DFT results

InAlMg$_{5}$Ca in C2/c, No. 15 was studied in PET-MAD-S 1.6 (machine-learned potential), where its volume equals 23.8 Å³ per atom. Within HISS, HNiOCl in P6$_{3}$mc, No. 186 is found to have a net moment of 0.50 μB per atom. Within HSE06, a neutral Ge interstitial in SnGe2Si2 in Imm2 (30-atom cell, from the pure elements) (remark: doubtful: it includes the strain energy of another functional's geometry) is found to have a defect formation energy of 3.65 eV. The (11-20) facet of AlZr$_{2}$C in R-3m, No. 166 (thickness t = 9.9 Å) was studied in r²SCAN, where its surface energy equals 2.22 J/m². The (110) surface of VCo3Ga2 in P4/mmm (11.4 Å film) was studied in r²SCAN, where its density of states within about 0.2 eV of the Fermi level equals 0.742 states/eV per atom. Within HSE06, FrAgSnF6 in P312 is found to have an energy of formation of -2.41 eV per atom. In experiments on ZnSnAs2 (I-42d), the band gap is 0.73 eV. chalcopyrite zinc tin diarsenide was studied in HSE12s, where its calculated widest gap near the Fermi level equals 0.818 eV and its calculated gap between filled and empty levels equals 0.818 eV. Within r2SCAN+D3(BJ)-ATM, SnTlCaLi in F-43m, No. 216 is found to have a volume of 24.9 Å³ per atom.